Simulation summary

According to r2SCAN meta-GGA, the (001) surface plane of BaTm2Te4 [Pnma] has a surface energy of 0.53 J/m2.
At the r2SCAN meta-GGA level, the (001) surface of Mn11Sb8 [Pnma] shows a surface energy of 0.54 J/m2.